* clean (001)-oriented C54 TiSi2 surface, surface Ti atom (bonded to H and 8 Si; level with the adsorbate-free surface's top heavy atom) beside reacted HBr (split into Br (on Ti) and H (on Si and Ti)), adsorbed at an areal density of 0.64/nm²: r²SCAN ΔSCF on r²SCAN+rVV10 geometries (remark: its lab check passed, but had no case like this; the thin slab distorts; the surface is metastable, as it has a lower form; its calibration, in a metal, may not carry over; other products may be lower) core-level Ti 2p3/2 binding energy (from the Fermi level, calibrated to one measured line) 453.86 eV
* hydroxylated anatase TiO2(001) slab with 4.7 terminally bound OH per nm² of surface, surface Ti atom (bonded to 5 O, and to O of the adsorbate; 1.5 Å below the adsorbate-free surface's top heavy atom) beside the adsorbed product of the step O-TiCl3* + H2O → O-TiCl2(OH)* + HCl (earlier: TiCl4 binds at O-H and loses Cl as HCl), adsorbed at an areal density of 0.78/nm²: r²SCAN ΔSCF on r²SCAN+rVV10 geometries (remark: its lab check passed, but had no case like this; the real surface's full reconstruction is left out; its calibration, in a metal, may not carry over; the product may have lower forms; less sure for a transition metal in a compound) core-level Ti 2p3/2 binding energy (from the vacuum level of the adsorbate-free surface, calibrated to one measured line) 463.57 eV
* clean TiN(100) surface, surface Ti atom (bonded to 5 N, and to N of the adsorbate; level with the adsorbate-free surface's top heavy atom; one of 2 alike) beside intact adsorbed benzotriazole, adsorbed at an areal density of 0.86/nm²: PBEsol ΔSCF on r²SCAN+rVV10 geometries (remark: its lab check passed, but had no case like this; its calibration, in a metal, may not carry over) core-level Ti 2p3/2 binding energy (from the Fermi level, calibrated to one measured line) 454.84 eV
* α-cristobalite SiO2(101) with 4.9 single silanols per nm², Ti atom (in Cl3H2HfO3Ti; bonded to 2 O and 3 Cl) of the adsorbed product of the step Hf-O-H* + TiCl4 → Hf-O-TiCl3* + HCl (earlier: HfCl4 binds at O-H and loses Cl as HCl, then H2O replaces the grafted group's Cl with OH, releasing HCl (three times)), coverage 0.61 per nm²: PBEsol ΔSCF on r²SCAN+rVV10 geometries (remark: its lab check passed, but had no case like this; its calibration, in a metal, may not carry over; the product may have lower forms; less sure for a transition metal in a compound) core-level Ti 2p3/2 binding energy (from the vacuum level of the adsorbate-free surface, calibrated to one measured line) 463.50 eV